free-standing (001) slab of tetragonal (P42/nmc) HfO2 with 3 cation layers, indexed on a 3.6 × 3.6 × 5.2 Å cell, bare, held to its symmetry by r²SCAN on r²SCAN+rVV10 geometries (remark: not checked against measurements; keeps its phase only while its symmetry is held) → surface energy (mean of both faces) 1.4 J/m², energy relative to the bulk monoclinic (P21/c) phase 910.4 meV per cation, magnitude of the difference between its faces' vacuum levels 0.00 eV
a free-standing (110) film of 6 cation layers cut from tetragonal (P42/nmc) ZrO2, indexed on a 3.6 × 3.6 × 5.2 Å cell, with 2 H2O taken up on each face per 26 Å² cell by HSE06 on r²SCAN+rVV10 geometries (remark: the same calculation in r2SCAN+rVV10 missed its lab check) → surface energy (mean of both faces, relative to the crystal and free H2O at 0 K) -0.1 J/m², energy change from the bare film (per H2O taken up, negative if favorable) -1.570 eV
free-standing (101) slab of tetragonal (P42/nmc) Hf0.5Zr0.5O2 with 5 cation layers, indexed on a 3.6 × 3.6 × 5.2 Å cell, Hf and Zr in alternate planes, with 4 HF taken up on each face per 45 Å² cell by PBEsol on r²SCAN+rVV10 geometries (remark: not checked against measurements; it may have no barrier to the lower form; only metastable) → surface energy (mean of both faces, relative to the crystal and free HF at 0 K) -0.9 J/m², energy relative to the bulk monoclinic (P21/c) phase and free HF at 0 K -149.3 meV per cation, energy change from the bare film (per HF taken up, negative if favorable) -1.496 eV